{"formula": "Cd(SH)Br", "sg": "P6₃mc, #186", "xc": "an optimally tuned hybrid (PBE-based, with a spin-orbit correction)", "calculated smallest vertical gap minus fundamental gap at the optimally tuned hybrid level [eV]": 0.03}
{"formula": "MgZn2Se3", "sg": "Cc", "xc": "an optimally tuned hybrid (PBE-based, with a spin-orbit correction)", "calculated smallest vertical gap minus fundamental gap at the optimally tuned hybrid level [eV]": 0.00}